Calculated properties

cluster of 5 indium atoms on an octahedrally coordinated (1T) HfS$_2$ monolayer, most stable flat-lying geometry | r2SCAN+rVV10 | shortest In-In internuclear distance in the cluster: 3.65 angstrom | min. distance to a surface sulfur atom: 2.79 angstrom | Q$_{Bader}$ of the cluster: 3.07 e | m$_s$ of the cluster (Hirshfeld, net): 0.0 μ_B | adhesion energy from a single-point free-cluster reference at the supported geometry (positive if bound): 6.81 eV
In_2 cluster on the clean TaC(100) surface, most stable flat-lying geometry | r2SCAN+rVV10 | shortest In-In internuclear distance in the cluster: 3.12 angstrom | min. distance to a surface carbon atom: 2.36 angstrom | Q$_{Bader}$ of the cluster: 0.17 e | m$_s$ of the cluster (Hirshfeld, net): 0.0 μ_B | adhesion energy from a single-point free-cluster reference at the supported geometry (positive if bound): 4.07 eV
cluster of 4 In atoms on Ag(111), lowest-energy non-flat-lying structure | r2SCAN+rVV10 | shortest In-In internuclear distance in the cluster: 3.00 angstrom | min. distance to a surface silver atom: 2.71 angstrom | Q$_{Bader}$ of the cluster: 0.76 e | m$_s$ of the cluster (Hirshfeld, net): 0.0 μ_B | adhesion energy from a single-point free-cluster reference at the supported geometry (positive if bound): 5.29 eV
6-atom In cluster on bare β-Mo$_2$N(001), lowest-energy non-flat-lying structure | DFT (PBEsol) | shortest In-In internuclear distance in the cluster: 2.86 angstrom | min. distance to a surface nitrogen atom: 2.47 angstrom | Q$_{Bader}$ of the cluster: 0.07 e | m$_s$ of the cluster (Hirshfeld, net): 0.0 μ_B | adhesion energy from a single-point free-cluster reference at the supported geometry (positive if bound): 10.74 eV